Formula, Case, Theory, Remark, Result
"hydroxylated monoclinic HfO2(001), with 7.6 bridging OH per nm²", "reaction O-H* + (O)2GaMe* → (O)3Ga* + CH4 (later ligand exchange; following O-H* + GaMe3 → O-GaMe2* + CH4 and then O-H* + O-GaMe2* → (O)2GaMe* + CH4; the grafted Ga is bonded to three O of the surface), 1.06 nm² cell", r2SCAN+rVV10, may be largely strain, Ga–O interatomic distance for the new bond in the product structure 1.80 Å
(NH2 + H)/GaN(10-10) at a coverage of one NH2 on each surface Ga and one H on each surface N, "reaction NH2* + H2O2 → OOH* + NH3 (surface group's replacement), 0.99 nm² cell", r2SCAN+rVV10, -, Ga–O interatomic distance for the new bond in the product structure 1.88 Å; H–N interatomic distance for the new bond in the product structure 1.02 Å